tetragonal vanadium(IV) oxide (VO₂) (#87) (at 5 GPa) was studied in HSE03, where its magnetic moment equals 0.3 μB/atom.
orthorhombic MoNbO₅ (#38) (at 8 GPa) was studied in HSEsol, where its magnetic moment equals 0.1 μB/atom.
Within DFT (PBEsol), tetragonal Fe₂TiV (#123) is found to have a magnetic moment of 0.2 μB/atom.
orthorhombic AlBi₂CoO₆ (#25) was studied in DFT-LDA (remark: not the ground state), where its magnetic moment equals 0.4 μB/atom.
orthorhombic Fe₃GeNb₃Si₅ (#71) was studied in DFT (PBE), where its magnetic moment equals 0.0 μB/atom.
Within DFT-LDA, Mn2FeNi9 (Cmmm) (+2% biaxial strain in the (001) plane) is found to have a magnetic moment of 1.1 μB/atom.
Within DFT (PBEsol), hexagonal SbTeV₂ (#187) (remark: not the ground state) is found to have a magnetic moment of 0.8 μB/atom.
Within HSE06 hybrid DFT, HfVSn2S8 (C2/m) is found to have a magnetic moment of 0.1 μB/atom.
Ti2CrN3 (Immm) (+1.6% biaxial strain in the (001) plane) was studied in WC, where its magnetic moment equals 0.3 μB/atom.
trigonal MnNPSn (#156) (uniaxial strain ∥ [11̄00]: -0.5%) was studied in DFT (PBE), where its magnetic moment equals 0.5 μB/atom.
Within DFT (PBE), L12 Fe₃Ni (-3.6% equibiaxial strain in (111), other strain components zero) is found to have a magnetic moment of 1.2 μB/atom.
InFeO3 (P63/mmc) was studied in SCAN, where its magnetic moment equals 1.0 μB/atom.